Crystal & Case & Method & Remark & Initial state (IS) energy with the zero set at the noninteracting neutral dangling bond, gas-phase H₂ and Al₀.₂₅Ga₀.₇₅N valence-band-edge hole [eV] \\
\hline
N dangling bond (backed by two Ga and one Al) near the interface of Si₃N₄ on the polar faces of Al₀.₂₅Ga₀.₇₅N & 1.0 Å into the Al0.25Ga0.75N from interface 2, the N face, (000-1), of Al0.25Ga0.75N against Si3N4, total charge +1, reaction: N-H + H on an anion → bare N + H2 & r²SCAN & one path at one site in one model; the bonds that change differ from those named; the path dips below its start; a lower spin state wasn't relaxed; not checked against measurements & -4.59 \\
N dangling bond (backed by two Al and one Ga) near the interface of SiO₂ on the polar faces of Al₀.₂₅Ga₀.₇₅N & 0.8 Å into the Al0.25Ga0.75N from interface 2, the N face, (000-1), of Al0.25Ga0.75N against SiO2, total charge +1, reaction: N-H + H on an anion → bare N + H2 & HSE06 & one path at one site in one model; not checked against measurements & -5.07 \\